First-principles data

* BaMg2S3 (Immm, #71): HSE06 V/N 23 Å3/atom
* Ca3MnO4 (R-3m, #166): r²SCAN V/N 13 Å3/atom
* Sr2Fe3Sb(PO4)6 (R3, #146): r2SCAN+U+rVV10 V/N 12 Å3/atom
* Li2ZnNb4O12 (P1, #1): r²SCAN V/N 11 Å3/atom
* AgAl8 (I4/mmm, #139): r²SCAN V/N 16 Å3/atom
* Ta3O7F (Cmmm): r2SCANh V/N 14 Å3/atom
* Ba5Zn6 (Cmmm, #65): r2SCAN+rVV10 V/N 32 Å3/atom
* Fe3Pd5 (Cmmm, #65): r²SCAN V/N 14 Å3/atom